1. iron(II,III) oxide (111) (Fd-3m) on gold(111) (Fm-3m): r²SCAN+rVV10 work of separation 2.09 J/m², shortest distance across 2.60 Å, contact potential -1.50 eV
2. Fm-3m HoAs(100) on Ibam Ba2ZnAs2(110): r²SCAN+rVV10 shortest distance across 3.41 Å, interface dipole 1.58 eV
3. MoxW1−xTe2 (x = 0.5)/molybdenum ditelluride heterobilayer: r²SCAN+rVV10 binding energy 17.1 meV/Å², spacing 3.90 Å, interface dipole 0.0186 eV
4. scandium diboride (0001) (P6/mmm) on strontium titanate (100) (Pm-3m), coincidence cell 3: r²SCAN+rVV10 shortest distance across 2.05 Å, interface dipole 0.190 eV
5. Fm-3m Ar(100) on I-42m Ag2ZnSnS4(001): r²SCAN+rVV10 work of separation 0.158 J/m², shortest distance across 3.31 Å, interface dipole -0.257 eV
6. aluminum fluoride (01−12)/nickel(001) interface: r²SCAN+rVV10 (remark: this method failed a lab check: a work of adhesion's change between two substrates) work of separation 0.550 J/m², work of adhesion (at most twice the metal's surface energy) 0.552 J/m², contact angle 144 degrees
7. yttrium antimonide (100) (Fm-3m) on Co2AlSi2(11-20) (P-3m1): r²SCAN+rVV10 work of separation 1.98 J/m², shortest distance across 2.64 Å, contact potential -0.913 eV
8. SiGe(110) (F-43m) on germanium(100) (Fd-3m), coincidence cell 3: r²SCAN+rVV10 work of separation 1.92 J/m², shortest distance across 2.40 Å, interface dipole 0.113 eV
9. NdHg(100) (Pm-3m) deposited on potassium fluoride (100) (Fm-3m): r²SCAN+rVV10 with HSE06 band edges (remark: this method failed a lab check: a barrier's change between two metals on one substrate; 4f levels left out) electron barrier 0.447 eV, hole barrier 7.95 eV
10. Pa-3 PtAs2(100) on I-42d CuInTe2(001): r²SCAN+rVV10 work of separation 1.07 J/m², shortest distance across 2.30 Å, interface dipole -0.397 eV
11. TmIn3(110) (Pm-3m) on Zr5Te4(100) (I4/m): r²SCAN+rVV10 work of separation 1.11 J/m², shortest distance across 2.90 Å, contact potential 0.00524 eV
12. Pt2PdSi [Cmcm]: r²SCAN volume 14.8 Å³/atom
13. interface of ZnxCd1−xSe (x = 0.1875) with Cd0.5Mg0.5Se0.875Te0.125 on Zn0.125Cd0.875Se(001): HSE06 + spin-orbit coupling electron barrier from the first layer into the second 0.546 eV, hole barrier from the first layer into the second 0.110 eV, calculated first layer's gap 1.48 eV, calculated second layer's gap 2.13 eV
14. P21/c ZrO2(11-1) on I4/mmm Sr4P2O(001): r²SCAN+rVV10 with HSE06 band edges valence offset (film less substrate) -3.35 eV, conduction offset (film less substrate) -0.0563 eV
15. nickel germanide (011) (Pnma) deposited on beryllium oxide (10-10) (P63mc): r²SCAN+rVV10 with HSE06 band edges (remark: this method failed a lab check: a barrier's change between two metals on one substrate) electron barrier 5.20 eV, hole barrier 4.40 eV
16. silver(100) (Fm-3m) on SiC2N4(100) (Pn-3m): r²SCAN+rVV10 (remark: this method failed a lab check: work of separation) work of separation 1.01 J/m²
17. tetragonal zirconia-structured zirconia(001)/cobalt(0001) interface: r²SCAN+rVV10 (remark: this method failed a lab check: a work of adhesion's change between two substrates) work of separation 1.36 J/m², work of adhesion (at most twice the metal's surface energy) 1.36 J/m², contact angle 118 degrees; vs measured: Co on ZrO2: work of adhesion 0.95 J/m² (liquid metal)
18. a-Si0.6Sn0.4O2 on top of gallium nitride: r²SCAN with hybrid band edges (remark: a learned potential made the glass) hole barrier 2.74 eV
19. Im-3m Cr(111) on P63mc CdS(0001)B, fit 2: r²SCAN+rVV10 shortest distance across 2.27 Å, interface dipole -1.55 eV
20. carbon(110) (Fd-3m)/germanium dioxide (110) (P42/mnm) junction: r²SCAN+rVV10 with HSE06 band edges valence offset (film less substrate) 1.27 eV, conduction offset (film less substrate) 2.83 eV
21. titanium nitride (100) (Fm-3m) on silver aluminum telluride (110) (I-42d): r²SCAN+rVV10 shortest distance across 1.92 Å, interface dipole -1.82 eV
22. terbium monotelluride (100) (Fm-3m) on gallium arsenide (110) (F-43m): r²SCAN+rVV10 shortest distance across 2.76 Å, interface dipole -0.985 eV
23. niobium(111) (Im-3m) on sodium sulfide (111) (Fm-3m): r²SCAN+rVV10 (remark: this method failed a lab check: work of separation) work of separation 1.49 J/m²
24. Fm-3m NaH(100) on I-42d CuInS2(101): r²SCAN+rVV10 work of separation 0.645 J/m², shortest distance across 1.74 Å, interface dipole -1.67 eV
25. tantalum(110) (Im-3m) on Pt2B(10-10) (P63/mmc): r²SCAN+rVV10 work of separation 4.87 J/m², shortest distance across 2.30 Å, contact potential -0.500 eV
26. P-3m1 Ag2F(10-10) on R3m CsGeI3(11-20): r²SCAN+rVV10 (remark: this method failed a lab check: work of separation) work of separation 0.546 J/m²
27. Fm-3m Au(110) on Fm-3m K2Te(110), fit 2: r²SCAN+rVV10 (remark: this method failed a lab check: work of separation) work of separation 1.04 J/m²
28. Zr4BN [Imma]: r²SCAN shear modulus 64 GPa, Young's modulus 164 GPa
29. cobalt distannide (100) (I4/mcm) on yttrium disilicide (10-11) (P6/mmm): r²SCAN+rVV10 work of separation 1.35 J/m², shortest distance across 2.32 Å, contact potential 0.319 eV
30. niobium arsenide (103) (I41md) deposited on neodymium orthoborate (100) (Pnma), coincidence cell 2: r²SCAN+rVV10 with HSE06 band edges (remark: this method failed a lab check: a barrier's change between two metals on one substrate; 4f levels left out) electron barrier 2.49 eV, hole barrier 3.93 eV
31. gold(111) (Fm-3m) on BaNbO3(111) (Pm-3m): r²SCAN+rVV10 work of separation 3.03 J/m², shortest distance across 2.75 Å, contact potential 1.08 eV
32. Fm-3m Cu(111) on P63/mmc InSe(0001): r²SCAN+rVV10 (remark: this method failed a lab check: work of separation) work of separation 0.797 J/m²